We ran PET-OMat-S (machine-learned potential) on SrCo$_5$P$_2$ in No. 71 and found that its V/N is 13.2 A^3/atom.
When Ba8Ir4Cu3Au in R3m is calculated with PET-OMat-S (machine-learned potential), the V/N is 37.0 A^3/atom.
We ran DFT-PBEsol on La$_2$Pt$_6$Ga in No. 12 and found that its V/N is 18.7 A^3/atom.
When MgCd3SeTe3 in Pm is calculated with DFT-PBEsol, the V/N is 32.3 A^3/atom.